Simulation summary

formula  system  method  remark  result
h-Al2Ti  axes a < c < b  r2SCAN + Boltzmann transport with electron-phonon scattering  this method missed its lab check on Hall coefficients for a constant mean free path  ordinary weak-field Hall coefficient at 295 K (negative if electron-like) (field along a) -5.81 ×10⁻¹⁰ m³/C; ordinary weak-field Hall coefficient at 295 K (negative if electron-like) (field along b) -2.39 ×10⁻¹⁰ m³/C; ordinary weak-field Hall coefficient at 295 K (negative if electron-like) (field along c) 1.04 ×10⁻¹⁰ m³/C; ordinary weak-field Hall coefficient at 295 K (negative if electron-like) (averaged over directions) -2.38 ×10⁻¹⁰ m³/C; phonon-limited Hall mobility at 295 K (from the means over directions) 15 cm²/(V s)
initially bare α-quartz SiO2(0001), closed by siloxane bridges, after replacing 3.5 O per nm² by 2 F each  reaction O(surface) + 2 HF(g) → 2 F(surface) + H2O(g), 1.44 nm² cell  rev-vdW-DF2//r2SCAN+rVV10  not checked against measurements; a rebuilt layer, which a real surface needn't reach  mean reaction energy (from zero up to this coverage) -1.56 eV; mean reaction energy (from 2.8 per nm² up to this coverage) -2.75 eV